We ran rev-vdW-DF2//r²SCAN+rVV10 on the reaction AlMe3 → AlMe2* + Me* (dissociative adsorption) on bare Cu(110) (1.08 nm² cell) (remark: r2SCAN+rVV10 missed its lab check on barriers) and found that its activation barrier (from the adsorbed state) is 0.10 eV, its transition-state energy (relative to the separated reactants) is -1.18 eV and its reverse barrier is 0.05 eV.